Computed values

GGA-PBEsol predicts that AuRhS2 (space group P2/c) has a mean distance from the Rh site to its 6 nearest neighbours of 2.353 Å.